Simulation summary

When a surface Si atom (bonded to 3 N, and to C of the adsorbate; 0.2 Å below the adsorbate-free surface's top heavy atom) beside reacted dicobalt hexacarbonyl tert-butylacetylene (split into C12H9Co2O6 (on N and Si) and H (on N)) on bare (0001) β-Si<sub>3</sub>N<sub>4</sub> (adsorbate coverage of 0.67 per nm²) is calculated with r²SCAN+rVV10 (remark: the surface is metastable, as it has a lower form; other products may be lower), the d<sub>min</sub>(Si–N) is 1.73 Å, the maximum bond distance r<sub>max</sub>(Si–N) is 1.79 Å and the Si(surface)-C(adsorbate) bond distance is 1.78 Å.